Calculated properties

At the transition-state theory with Eckart tunneling on PBE0-D3(BJ)//ωB97X-D3(BJ) level, the MoCl$_4$ + CH$_3$Cl abstraction channel of the gas-phase MoCl$_5$ + CH$_3$ reaction (remark: not checked against measurements; overstated, as the saddle lies below the reactants) shows a log10 of the high-pressure-limit rate constant (cm³ molecule⁻¹ s⁻¹) at 100 °C of -14.4, a log10 of the high-pressure-limit rate constant (cm³ molecule⁻¹ s⁻¹) at 200 °C of -14.3, a log10 of the high-pressure-limit rate constant (cm³ molecule⁻¹ s⁻¹) at 300 °C of -14.2 and a log10 of the high-pressure-limit rate constant (cm³ molecule⁻¹ s⁻¹) at 400 °C of -14.2.

According to rev-vdW-DF2, CoCl* + * → Co* + Cl* on Si-terminated CoSi$_2$(111), with * a surface site (remark: this method puts whole depositions too far uphill) has a ΔE of reaction with adsorbates at infinite separation of -0.01 eV.

At the r2SCAN-D4//ωB97X-D3(BJ) level, the reactant complex of the gas-phase oxidative addition Rh(acac)(CO) + SiH2Cl2 → Rh(SiH2Cl)(acac)Cl(CO) (singlet; acac: acetylacetonate) (remark: not checked against measurements) shows a ΔH_298 with respect to the isolated reactants of -85.1 kJ/mol.

At the r2SCAN-D4//ωB97X-D3(BJ) level, the gas-phase dissociative ionization e⁻ + HfCl4(NHMe2) → HfCl3(NHMe2)⁺ + Cl + 2 e⁻ (remark: not checked against measurements) shows a thermochemical threshold at 0 K of 10.65 eV.

According to rev-vdW-DF2, the CH$_3$C(CH)O adsorbate on Ir(211) has a net Bader charge of the adsorbate of -0.39 e, a work function change upon adsorption at one adsorbate per 1.09 nm² of -0.78 eV and a highest harmonic wavenumber of the adsorbate of 3058 1/cm.

At the ωB97X-D3(BJ) level, gaseous AlCl2(PH3)⁺ (singlet, cation of: dichloro(phosphine)aluminium) shows a Hirshfeld partial charge on aluminum of 0.62 e, a per-atom Cl Hirshfeld charge of -0.09 e and a Hirshfeld partial charge on the phosphine ligand of 0.56 e.

According to r2SCAN+rVV10, a top Ga atom (originally bonded to 3 F and 2 O) carrying 1 tfac (the surface has 1 F fewer; tfac = trifluoroacetylacetonate) on fluorinated β-Ga2O3(010), with 11.6 F per nm² (1.37 nm² cell) (remark: a state may be metastable; the surface is metastable, as it has a lower form) has a Bader charge q of the gallium atom of 2.09 e, a total ligand charge from Bader analysis of -0.58 e, a Δz(Ga), outward positive of 0.13 angstrom, a minimum Ga-surface bond length of 1.89 angstrom and a number of remaining Ga–surface bonds of 4.

At the transition-state theory on r2SCAN+rVV10 level, one N2 molecule in ZrO$_2$ in the amorphous state (remark: not checked against measurements; a learned potential made the glass; for the intact gas, which may also react with the glass; uncertain by an order of magnitude or more; a real film may be far more permeable; in some cells one of the path's saddles is unconfirmed, so the barrier may be too low, or a lower path may be missing) shows a dilute-gas permeability at 25 °C (log10 of the value in mol/(m s Pa), median of 5 cells) of -98.2, a dilute-gas permeability at 200 °C (log10 of the value in mol/(m s Pa), median of 5 cells) of -67.8 and a dilute-gas permeability at 400 °C (log10 of the value in mol/(m s Pa), median of 5 cells) of -52.3.

According to rev-vdW-DF2, the band of the N-H stretch of NH bonded to Al and N (one mode per cell) at the reacting site after the step N2H4(g) → N2H3* + H* (at two bonded surface atoms (bare Al and bare N)) on clean AlN(10-10) (A$_{cell}$ = 1.2 nm²) (remark: not checked against measurements; the product may have lower forms) has a per-cell infrared absorption intensity for light polarized normal to the surface of 0.1 km/mol.

At the optB88-vdW//rev-vdW-DF2 level, the (201) surface of NiSi (Pnma) (outer planes as cut: Si/Ni/Si/Ni at depths of 0.0/0.4/0.5/0.6 Å, axes: 5.2 × 3.4 × 5.6 Å) (remark: not checked against measurements) shows an E$_{surf}$ of 2.19 J/m².

At the r2SCAN+rVV10 level, the reaction OH* + Hthd → thd* + H2O (Hthd = 2,2,6,6-tetramethyl-3,5-heptanedione (enol)) on amorphous Al2O3 with 7.2 OH per nm² (2.22 nm² cell) (remark: one patch of a glass that a learned potential made; the slab has a lower form) shows a d$_{TS}$(H–O) of the bond formed in the reaction of 1.00 angstrom, a d$_{TS}$(Al–O) of the bond formed in the reaction of 2.38 angstrom, a d$_{TS}$(O–H) of the bond cleaved in the reaction of 1.64 angstrom, a d$_{TS}$(Al–O) of the bond cleaved in the reaction of 1.91 angstrom, a minimum possible magnitude of the transition state's imaginary frequency of 139 1/cm and a zero-point energy of the transition state less that of the separated reactants of 0.09 eV.

According to PBEsol, the band of the Si-O stretch of OH bonded to Hf and Si (mixed with the motion of the slab's own bonds; one mode per cell) at the reacting site after the step O-H* + Hf(OMe)4 → O-Hf(OMe)3* + MeOH on hydroxylated α-cristobalite SiO$_2$(101) (single silanols, 4.9 OH/nm²) (A$_{cell}$ = 1.6 nm²) (remark: such values missed their lab check in r2SCAN+rVV10; the product may have lower forms) has a harmonic vibrational wavenumber ν̃ of 837 1/cm.

According to DD-PBE0 on HSE06 geometries, O on C's site next to a vacancy of Si in 3C-SiC (F-43m) (3C polytype, charge -1, spin 1/2, about Cs symmetry, nucleus: Si with 4 C at 1.83 to 1.91 Å, 1.83 Å from the atom with the most spin) (remark: the isotropic part lacks core polarization) has an isotropic part of the ²⁹Si hyperfine tensor of 26.5 MHz and a silicon-29 dipolar hyperfine coupling constant (A∥ − A$_{iso}$)/2 of 0.48 MHz.

According to optB88-vdW on rev-vdW-DF2 geometries, an ordered monolayer of the carboxylic acid C3H6O2 (R-COOH → RCOO* + H*, R = ethyl, H* on a surface anion) on bare monoclinic WO3(001) (1.84 molecules per nm², 1 per cell) (remark: this kind of calculation missed its lab check; such changes were mostly too negative; protons moved, so the layer isn't quite the equation's product) has a work function change upon coating (vacuum level shift, no band bending) of -1.43 eV.

According to r2SCAN+rVV10//rev-vdW-DF2, the reaction Ru(hfac)(CO)* → Ru(CO)* + hfac* on Ru(0001) (hfac: hexafluoroacetylacetonate) (remark: this method puts whole depositions too far uphill) has a ΔE of reaction with adsorbates at infinite separation of 0.07 eV.

At the r2SCAN level, an O atom (bonded to 2 In and 1 Ga; 3.94 Å from the defect) at an O vacancy (charge 0; the missing O was bonded to 1 In and 3 Zn; nearest metals Zn at 1.8 Å, In at 1.9 Å, Zn at 2.3 Å and Zn at 2.7 Å) in low-density non-crystalline InGaZnO$_4$ (mass density 5.24 g/cm³) (remark: such values missed their lab check; a learned potential made the glass) shows a ¹⁷O NMR quadrupolar coupling parameter C_Q of 3.11 MHz and an EFG asymmetry parameter η of 0.40.